Calculated properties

| Crystal | Symmetry | Theory | Electron DOS mass [m₀] | Smallest principal value of the conduction-band effective mass tensor [m₀] | m*$_{e}$ along the heaviest axis [m₀] | CB to CB+1 separation ΔE at the CBM k-point [eV] | m*$_{DOS}$,h [m₀] | Smallest principal effective mass of holes [m₀] |
|---|---|---|---|---|---|---|---|---|
| Pb$_{2}$KSe$_{2}$Br | I4/mmm | DFT (r2SCAN) | 0.97 | 0.16 | 2.81 | 0.44 | 0.93 | 0.16 |